DFT results

Formula & Case & Theory & Remark & ⁶⁷Zn quadrupolar coupling constant C_Q [MHz] \\
\hline
amorphous InGaZnO4 (cooled at 3 K/ps) & Zn atom (bonded to 3 O; to 4 O without the defect; 1.93 Å from the defect) at an O vacancy (charge 0; the missing O was bonded to 1 Ga and 2 Zn; nearest metals Zn at 1.5 Å, Ga at 1.7 Å, Zn at 1.9 Å, Zn at 3.2 Å and Zn at 3.5 Å) & LAK on r2SCAN geometries & such values missed their lab check; a learned potential made the glass & -38.9 \\